## wurtzite AlN, P incorporated on the Al sublattice, charge +1, spin 1/2, about Cs symmetry, nucleus: Al with 4 N at 1.88 to 1.90 Å, 5.18 Å from the atom with the most spin, mean of 2 alike
DD-PBE0 on HSE06 geometries results
remark: this charge is never the stable one; the isotropic part lacks core polarization
isotropic hyperfine parameter a for ²⁷Al: 12.7 MHz
axial hyperfine coupling constant b of ²⁷Al with A∥ = a + 2b: 0.56 MHz